(010) BiCaS₂Br surface in C2/m, monoclinic, 4.0 Å thick / HSE06 / ionization energy: 6.84 eV